{"formula": "Cr1 F10 Mn4", "sg": "R-3m", "xc": "r2SCAN+U", "3d orbital population per Mn atom (occupied states)": 5.1, "VBM-referenced center of mass of the occupied Mn 3d partial DOS [eV]": -4.18, "3d orbital population per Cr atom (occupied states)": 4.3, "VBM-referenced center of mass of the occupied Cr 3d partial DOS [eV]": -1.58, "2p orbital population per F atom (occupied states)": 5.7, "VBM-referenced center of mass of the occupied F 2p partial DOS [eV]": -6.59}
{"formula": "In3 Pt1 Si2 Y3", "sg": "P-62m", "xc": "r2SCAN meta-GGA", "remark": "metallic, and in good metals electrons carry most of the heat", "K/G": 1.94, "P-wave velocity V_P [km/s]": 4.54, "transverse elastic wave velocity v_t [km/s]": 2.51, "mean acoustic wave velocity [km/s]": 2.80, "Debye temperature T_D [K]": 299, "minimum lattice thermal conductivity κ_min [W m⁻¹ K⁻¹]": 0.68}